First-principles data

With r²SCAN, we obtain for the ordered Cs₀.₅Rb₀.₅CdP(11-20) surface in P-3m1, trigonal (slab thickness = 6.6 Å) an ionization energy of 3.74 eV.
Calculations on the (11-20) surface of Zn2In2O5 in R3m (6.9 Å film) with r²SCAN yield an ionization energy of 5.85 eV.
Calculations on the MgY₂HfO₆(010) surface in P2₁/c, monoclinic (slab thickness = 5.7 Å) with HSE06 yield an ionization energy of 6.43 eV.
With r2SCAN+D3(BJ)-ATM, we obtain for the InGa₂B₂P₅(11-20) surface in R3m, rhombohedral (slab thickness = 3.6 Å) an ionization energy of 5.76 eV.
With GAM, we obtain for the ordered Ga₀.₄Al₀.₆As₀.₆Sb₀.₄(100) surface in I-4m2, tetragonal (slab thickness = 4.2 Å) an ionization energy of 4.76 eV.
Calculations on a 2D sheet of ordered SnS₀.₅Se₀.₅ in Pmc2₁, orthorhombic (layer number N = 1) with rev-vdW-DF2 yield an ionization energy of 4.62 eV.
With rVV10, we obtain for a sheet of SnGeBi4Te8 in P2/m (1 layer) an ionization energy of 5.17 eV.
Calculations on the MgPb₄S₄Se(010) surface in C2/m, monoclinic (slab thickness = 8.2 Å) with HSE06 yield an ionization energy of 5.16 eV.
Calculations on the (110) surface of MgZnS2 in Pmn21 (10.1 Å film) with HSE06 yield an ionization energy of 6.85 eV.
With PBEsol, we obtain for the Rb₂CaSn₂Se₄(010) surface in C2/m, monoclinic (slab thickness = 8.3 Å) an ionization energy of 4.29 eV.
Calculations on the (010) surface of InGaNAs in Cm (3.7 Å film) with HSE12s (remark: doubtful: this k-mesh is coarse for a metal) yield an ionization energy of 5.73 eV.
With LDA, we obtain for the (110) surface of Al2SiTe in I-42d (18.9 Å film) an ionization energy of 5.08 eV.
With sX-LDA, we obtain for the Rb₂MoO₂S₂(001) surface in C2/c, monoclinic (slab thickness = 8.4 Å) an ionization energy of 6.33 eV.
Calculations on the CuZn₂P₂O₈(001) surface in P-1, triclinic (slab thickness = 6.1 Å) with r2SCAN+D3(BJ) yield an ionization energy of 7.71 eV.
Calculations on a sheet of CaSn2S5 in Pmmn (2 layers) with HISS yield an ionization energy of 7.43 eV.
With r2SCAN+SOC, we obtain for the LuCuSi(11-20) surface in P6₃/mmc, hexagonal (slab thickness = 4.1 Å) an ionization energy of 4.13 eV.
Calculations on the (100) surface of CaVAs2O8 in C2/m (4.0 Å film) with PBEsol yield an ionization energy of 5.99 eV.
Calculations on the MgBiO₃(11-20) surface in R-3, rhombohedral (slab thickness = 11.1 Å) with MS0 yield an ionization energy of 5.97 eV.
With vdW-DF3-opt2, we obtain for the NaIrS₂(10-10) surface in P-3m1, trigonal (slab thickness = 12.6 Å) an ionization energy of 4.74 eV.
Calculations on the (10-10) surface of BaMnP2Se8 in P-3 (15.8 Å film) with HSE06 yield an ionization energy of 6.16 eV.
Calculations on the Ba₄SbBiO(100) surface in I4mm, tetragonal (slab thickness = 5.2 Å) with HSE06 yield an ionization energy of 2.44 eV.
With LDA, we obtain for a sheet of PbSnSSe in Pm (1 layer) (remark: doubtful) an ionization energy of 5.16 eV.
Calculations on the KHO(010) surface in P2₁/c, monoclinic (slab thickness = 7.9 Å) with PBEsol yield an ionization energy of 3.93 eV.
With PBEsol, we obtain for the (010) surface of Sr2ZrSnO6 in P21/c (11.5 Å film) an ionization energy of 6.00 eV.